Calculated properties

r2SCAN+rVV10 gives KPaS2 (R-3m, #166) a reflection dip wavelength λ_dip of 480 nm and a reflectance at the dip of 11 %.
r2SCAN meta-GGA gives MgAgAl (Pnma, #62) a reflection dip wavelength λ_dip of 680 nm and a reflectance at the dip of 57 %.
r2SCAN meta-GGA gives Sc3PtAl3Ge2 (P-62m, #189) a reflection dip wavelength λ_dip of 410 nm and a reflectance at the dip of 44 %.
r2SCAN meta-GGA predicts that BaLaSn3 (Cmcm, #63) has a reflection dip wavelength λ_dip of 600 nm and a reflectance at the dip of 43 %.